First-principles data

Hf2N2S (P63/mmc, #194), -4.5% biaxial strain in the (0001) plane; RPBE; hole mass (harmonic mean over directions) 0.432 m_e
Sc4In3YN8 (Pm, #6), -0.8% biaxial strain in the (001) plane; r2SCAN; hole mass (harmonic mean over directions) 0.628 m_e; energy relative to the unstrained cell 2.403 meV/atom; mean in-plane stress, positive in tension -3.633 GPa
calcite-type GaBO3, +1% biaxial strain in the (10-10) plane; mBJ (remark: doubtful); hole mass (harmonic mean over directions) 2.181 m_e
CeZr3O8 (Amm2); rev-vdW-DF2; hole mass (harmonic mean over directions) 1.964 m_e
MgCdGe2P4 (I-4, #82), +1.2% biaxial strain in the (001) plane; PBEsol; hole mass (harmonic mean over directions) 0.237 m_e; energy relative to the unstrained cell 1.613 meV/atom; mean in-plane stress, positive in tension 1.001 GPa
rhombohedral NaNbO3 (R3c, #161); mBJ (remark: doubtful); hole mass (harmonic mean over directions) 3.972 m_e
ZnHfO3 (R3c, #161); PBEsol (remark: doubtful); hole mass (harmonic mean over directions) 2.658 m_e
K3CuCr2O8 (P-3m1, #164), on the lattice of K3NaCr2O8; PBE (remark: doubtful); hole mass (harmonic mean over directions) 7.779 m_e
MgZnO2 (P-4m2, #115); optB88-vdW; hole mass (harmonic mean over directions) 0.803 m_e
GeSiO4 (P-421m, #113), +2% biaxial strain in the (001) plane, other dimensions held; PBEsol; hole mass (harmonic mean over directions) 1.312 m_e; energy relative to the unstrained cell 9.872 meV/atom; mean in-plane stress, positive in tension 9.197 GPa
In2GeSiO7 (Cm); LDA (remark: doubtful); hole mass (harmonic mean over directions) 2.371 m_e
InAlN2 (Cm), -0.8% biaxial strain in the (001) plane; PBE; hole mass (harmonic mean over directions) 0.498 m_e
HgZnS2 (P3m1, #156), +1% biaxial strain in the (11-20) plane; PBE; hole mass (harmonic mean over directions) 0.192 m_e
HfSi5C6 (P3m1); LDA; hole mass (harmonic mean over directions) 0.837 m_e
AlBN2 (Amm2, #38), at 1.5 GPa; rVV10; hole mass (harmonic mean over directions) 1.614 m_e
SrPbTi2O6 (Pmm2, #25); PBEsol (remark: doubtful); hole mass (harmonic mean over directions) 0.956 m_e
ZnCd2WN4 (Pc, #7), +1.5% biaxial strain in the (001) plane; r2SCAN; hole mass (harmonic mean over directions) 1.265 m_e; energy relative to the unstrained cell 3.739 meV/atom; mean in-plane stress, positive in tension 2.889 GPa
ZrTiS4 (P-4m2, #115); rSCAN; hole mass (harmonic mean over directions) 0.344 m_e
Al3P2As (Pmm2, #25), +2.4% shear strain between [001] and [100]; PBEsol; hole mass (harmonic mean over directions) 0.306 m_e
Ge4SSe3 (Pmc21, #26), -2% uniaxial strain along [100]; LDA; hole mass (harmonic mean over directions) 0.362 m_e
WSeTe, two-dimensional structure, +1% uniaxial strain in its plane, at right angles to a shortest lattice vector; GLLB-SC; hole mass (harmonic mean over directions) 0.431 m_e
InAlO3 (Cm, #8); PBEsol (remark: doubtful); hole mass (harmonic mean over directions) 3.362 m_e
K3NaTe2O6 (P-3, #147), -3.6% biaxial strain in the (0001) plane; optB86b-vdW; hole mass (harmonic mean over directions) 2.180 m_e
Mg2ZrTiO6 (I4/m); PBE (remark: doubtful); hole mass (harmonic mean over directions) 0.757 m_e
GeSi2 (C2/c, #15); GFN1-xTB (tight binding) (remark: doubtful: the gap is so narrow that the bands may be inverted); hole mass (harmonic mean over directions) 0.279 m_e
WMoS4 (P-6m2, #187), +1.2% biaxial strain in the (0001) plane; r2SCAN; hole mass (harmonic mean over directions) 0.604 m_e
Cd4S3Se (P3m1, #156), -1% biaxial strain in the (0001) plane; GLLB-SC; hole mass (harmonic mean over directions) 0.423 m_e
InP, -2% uniaxial strain along [111]; r²SCAN+rVV10; hole mass (harmonic mean over directions) 0.182 m_e [experiment: unstrained InP (F-43m): hole mass 0.4 m_e (298 K)]
Zn4S3Se (P3m1, #156), +2% uniaxial strain along [11-20], other dimensions held; PBEsol; hole mass (harmonic mean over directions) 0.360 m_e; energy relative to the unstrained cell 2.620 meV/atom; uniaxial stress, positive in tension 2.308 GPa
Sn2TiSiO8 (I-4m2, #119); revPBE; hole mass (harmonic mean over directions) 4.097 m_e
ZrSSe, two-dimensional structure, on the lattice of SnSSe; MS2; hole mass (harmonic mean over directions) 0.237 m_e
CsCu2Br3 (Cmcm, #63), +1% uniaxial strain along [010], other dimensions held; GLLB-SC; hole mass (harmonic mean over directions) 1.694 m_e